First-principles data

cubic ZnTe (zinc telluride) [#216], 30° Shockley partial dislocation, 1/6⟨112⟩(111) slip system, line along ⟨110⟩, most stable core structure found, dipole array with a core–core distance of 21 Å | r2SCAN meta-GGA (remark: not checked against measurements) | smallest bond angle (at the Te core) 84 degrees | largest bond angle (at the Te core) 134 degrees | lowest change in an atom's Voronoi volume from the bulk (at the Te core) -2.6 % | highest change in an atom's Voronoi volume from the bulk (at the Te core) 9.6 %
SiC [F-43m], 30° Shockley partial, Burgers vector 1/6⟨112⟩, line along ⟨110⟩, glide plane (111), core structure: shuffle set, without the glide set's core column, dipole array with cores 14 Å apart | r2SCAN meta-GGA (remark: not checked against measurements; the cell has little or no gap, so it may not be converged) | smallest bond angle (at the C core) 99 degrees | largest bond angle (at the C core) 121 degrees
hexagonal AlN (aluminium nitride) [#186], 90° Shockley partial dislocation on the basal plane, b = 1/3⟨1-100⟩, line direction ⟨11-20⟩, slip plane (0001), lowest-energy core structure found, dislocation dipole array with core separation 14 Å | r2SCAN meta-GGA (remark: not checked against measurements) | smallest bond angle (at the N core) 97 degrees | largest bond angle (at the N core) 129 degrees | lowest change in an atom's Voronoi volume from the bulk (at the N core) -6.3 % | highest change in an atom's Voronoi volume from the bulk (at the N core) 12.3 %
cubic BP (boron monophosphide) [#216], 30° Shockley partial dislocation, Burgers vector 1/6⟨112⟩, line along ⟨110⟩, glide plane (111), core structure: shuffle set, without the glide set's core column, dipole array with cores 15 Å apart | r2SCAN meta-GGA (remark: not checked against measurements) | smallest bond angle (at the P core) 103 degrees | largest bond angle (at the P core) 117 degrees | lowest change in an atom's Voronoi volume from the bulk (at the P core) -4.1 % | highest change in an atom's Voronoi volume from the bulk (at the P core) 32.2 %
cubic InAs (indium monoarsenide) [#216], interstitial Frank partial, b = 1/3⟨111⟩, line direction ⟨110⟩, stacking fault on (111), lowest-energy core structure found, dislocation dipole array with core separation 22 Å | r2SCAN meta-GGA (remark: not checked against measurements; the cell has little or no gap, so it may not be converged) | smallest bond angle (at the As core) 75 degrees | largest bond angle (at the As core) 144 degrees
ZnO [P63mc], basal 90° Shockley partial, Burgers vector 1/3⟨1-100⟩, line along ⟨11-20⟩, glide plane (0001), core structure: glide set, unreconstructed, dipole array with cores 15 Å apart | r2SCAN meta-GGA (remark: not checked against measurements; the cell has little or no gap, so it may not be converged) | smallest bond angle (at the Zn core) 92 degrees | largest bond angle (at the Zn core) 119 degrees
cubic ZnSe (zinc monoselenide) [#216], 30° Shockley partial dislocation, Burgers vector 1/6⟨112⟩, line along ⟨110⟩, glide plane (111), core structure: glide set, unreconstructed, dipole array with cores 19 Å apart | r2SCAN meta-GGA (remark: not checked against measurements) | smallest bond angle (at the Se core) 84 degrees | largest bond angle (at the Se core) 136 degrees | lowest change in an atom's Voronoi volume from the bulk (at the Se core) -2.3 % | highest change in an atom's Voronoi volume from the bulk (at the Se core) 9.3 %
hexagonal InN (indium mononitride) [#186], pure edge threading dislocation with b = 1/3⟨11-20⟩, Burgers vector 1/3⟨11-20⟩, line along [0001], glide plane (1-100), core structure: 4 ring, dipole array with cores 20 Å apart | r2SCAN meta-GGA (remark: not checked against measurements; the cell has little or no gap, so it may not be converged) | smallest bond angle (at the core) 72 degrees | largest bond angle (at the core) 146 degrees